DFT results

Calculations on an O atom (bonded to 2 Si at 1.56 to 1.65 Å with an angle of 172°; 4.4 Å from the defect's centre; 4.6 Å into the amorphous SiO2 from the interface) at an O vacancy (charge -2; 2.0 Å into the amorphous SiO2 from the interface) in a stack of SiO2/4H-SiC(11-20) interface with PBEsol ΔSCF on HSE06 geometries (remark: atoms' shifts narrowly missed their lab check; one small model of the interface; its carriers may lie in a trap of the stack's own; the defect has rebonded away from its first site) yield a final-state (screening) contribution to the O 1s binding energy shift relative to the same atom in the defect-free structure of -0.12 eV.

With r2SCAN ΔSCF, we obtain for F on O's site next to a vacancy of Ge in α-quartz GeO2 [P3121] (charge -3, atom: O with 2 Ge at 1.75 to 1.90 Å, part of the defect) (remark: such values missed their lab check) a final-state contribution to the O 1s core-level shift relative to the perfect crystal of -0.23 eV.